DFT results

CsBa2YCl8 in P2/m was studied in r2SCAN+rVV10, where its volume equals 32 Å³ per atom.

cubic La6Al2N in Fm-3m was studied in r2SCAN meta-GGA, where its nearest neighbours (La–N) equals 2.47 Å and its nearest neighbours (La–Al) equals 3.58 Å.

Ta2Ru5B2P in P4/mbm was studied in r2SCAN meta-GGA, where its elastic constant (C11) equals 493 GPa, its elastic constant (C12) equals 254 GPa, its elastic constant (C13) equals 188 GPa, its elastic constant (C33) equals 519 GPa, its elastic constant (C44) equals 158 GPa and its elastic constant (C66) equals 188 GPa.

tetragonal V2FePt9 in P4/mmm was studied in r2SCAN meta-GGA, where its electrons per atom (filled shells, V 3d) equals 3.7, its band centre from the Fermi level (filled shells, V 3d) equals -2.40 eV, its electrons per atom (filled shells, Fe 3d) equals 6.3, its band centre from the Fermi level (filled shells, Fe 3d) equals -4.32 eV, its electrons per atom (filled shells, Pt 5d) equals 9.0 and its band centre from the Fermi level (filled shells, Pt 5d) equals -3.86 eV.

monoclinic YCoSn in C2/m was studied in r2SCAN meta-GGA (remark: With all its spins parallel, the crystal lies 5.8 meV per spin above this order in r2SCAN, which is far less than in the model. So its spins don't follow the model, and none of these values can be relied on), where its mean spins with what they induce (Co) equals 0.41 μB.

tetragonal Pt3AuZn8 in I4/mmm was studied in r2SCAN meta-GGA, where its colour CIELAB (L*) equals 90, its colour CIELAB (a*) equals 1, its colour CIELAB (b*) equals 6 and its colour CIELAB (C*) equals 6.

orthorhombic Pd3Zn2Al in Cmmm was studied in r2SCAN meta-GGA, where its width of hyperbolic range equals 0.00 eV and its mean interband ε2 from 800 to 2500 nm equals 12.

Within r2SCAN meta-GGA, rhombohedral La3Ir2 in R-3c is found to have a wavelength (dip in reflectance) of 650 nm and a reflectance (dip in reflectance) of 40 %.